Sc2Ru3Sn in C2/m was studied in r²SCAN, where its volume equals 16 Å³ per atom.
MgCa2SbAs in Cmc21 was studied in LDA, where its volume equals 25 Å³ per atom.
Within LDA, AlSc2 in I4/mmm is found to have a volume of 20 Å³ per atom.
Within LC-ωPBE, Sc3Y2N5 in C2/m is found to have a volume of 13 Å³ per atom.